DFT results

Co_Sc substitutional defect at the Σ3 (112)[1-10] symmetric tilt GB in Al3Sc (L1_2), preferred segregation site, areal solute density 1/1.64 nm⁻² by r2SCAN meta-GGA → shortest Co–Al interatomic distance involving the solute 2.43 angstrom, Hirshfeld magnetic moment of the Co solute 0.24 μ_B, site volume of the Co solute from Voronoi tessellation 14.1 Å^3
Co substituting for Al at the Σ5 (310)[001] symmetric tilt grain boundary in θ-CuAl2, most stable site, one solute atom per 0.91 nm² by r2SCAN meta-GGA → shortest Co–Al interatomic distance involving the solute 2.32 angstrom, shortest Co–Cu interatomic distance involving the solute 2.55 angstrom, q_Bader of the Co solute -2.64 e, Hirshfeld magnetic moment of the Co solute 0.00 μ_B, site volume of the Co solute from Voronoi tessellation 12.1 Å^3